{"compound": "C12H4F4Cl2Se2", "space_group": "P-1", "method": "LDA", "computed smallest valence-to-conduction band gap at the same k-point [eV]": 1.535}